Computed values

According to DFT (PBEsol), Al$_{\mathrm{Ni}}$ in FePt$_{2}$Ni intermetallic (P4/mmm) (substituted fraction x = 1/8) has a lattice parameter a of 3.830 Å, a c of 3.621 Å, a doped-site bond distance d$_{avg}$, averaged over the 12 nearest neighbours of 2.683 Å and a per-atom volume change ΔV/V$_{0}$ of 0.619 %.